Calculated properties

thermal atomic layer deposition of NiSi₂ from Ni(CO)₄, followed by SiHCl₃ and then H₂, on the Si-terminated NiSi₂(111) surface, doses: 10 Pa for 2 s then 100 Pa for 10 s then 100 Pa for 10 s, with 5 s purges by a mean-field microkinetic model on rev-vdW-DF2 (worse than guessing on published processes) (remark: this model missed its lab check; growth from the precursor alone may be false; the model has no sink for the precursor's carbon, so any that stays limits growth; saturation is unsure, as dense layers rebuild the surface; unlimited, CVD-like growth from an endless supply of gas, off the film's composition; not yet steady) -> net growth per cycle of nickel at a deposition temperature of 300 °C 0.69 atoms/nm², net growth per cycle of silicon at a deposition temperature of 300 °C 0.060 atoms/nm²
thermally activated (plasma-free) ALD of NiSi on NiSi(111) exposing both Ni and Si, half-cycles in the order Ni(PF₃)₄, SiH₂I₂, doses: 10 Pa for 2 s then 100 Pa for 10 s, with 5 s purges by a mean-field microkinetic model on rev-vdW-DF2 (worse than guessing on published processes) (remark: this model missed its lab check; no growth of NiSi; that may be false, as this functional puts deposition too far uphill; not yet steady) -> net growth per cycle of nickel at a deposition temperature of 100 °C 0.00 atoms/nm², net growth per cycle of silicon at a deposition temperature of 100 °C 0.034 atoms/nm², net growth per cycle of nickel at a deposition temperature of 300 °C 0.00 atoms/nm², net growth per cycle of silicon at a deposition temperature of 300 °C 0.00 atoms/nm²